Simulation summary

Formula & Space group & Case & Functional & Result \\
\hline
Nb3N5 & Pnma & - & DFT-r2SCAN & ρ 7.27 g/cc; energy relative to competing phases 142 meV/atom; cohesion energy 6.34 eV/atom; electronic density of states at the Fermi level N(E$_F$) 0.03 per eV per atom \\
BaAg(CN)$_3$ & P2$_1$/m, monoclinic & - & DFT-r2SCAN & cell volume per atom 18.8 A^3/atom \\
Tl$_3$Bi$_2$O$_4$Br$_3$ & P4/mmm, tetragonal & - & DFT-HSE06 & theoretical band-gap energy 2.32 eV \\
Zn2CrO4 & Fd-3m & bands: r2scan & constrained RPA (on r2SCAN's bands without spin) & on-site Coulomb repulsion U in the frontier d bands from constrained RPA 3.2 eV; constrained-RPA Hund's rule coupling in the frontier d manifold 0.45 eV; frontier d-band interaction-to-bandwidth ratio U/W (cRPA) 4.32; ratio (cost of electron transfer between two ions)/(orbital broadening by hopping) 4.52 \\
BaTaO$_2$F$_3$ & P4/nmm, tetragonal & - & DFT-r2SCAN & mean sound velocity (Debye average) 2.89 km/s; fastest elastic wave speed in any crystal direction 6.42 km/s; slowest speed of sound in any crystal direction 2.26 km/s; Z$_{ac}$ (polycrystalline) 31.0 MRayl; κ$_{min}$ (Cahill, 300 K) 0.88 W/(m·K) \\
SrCoO$_2$ & Cmcm, orthorhombic & - & r2SCAN+U & net magnetic moment μ 0.00 μB/atom \\
BaCaSi & Pnma, orthorhombic & - & DFT-r2SCAN & net magnetic moment μ 0.00 μB/atom \\
CsKNaSb & P-3m1 & - & HSEsol & cell volume per atom 40.2 A^3/atom \\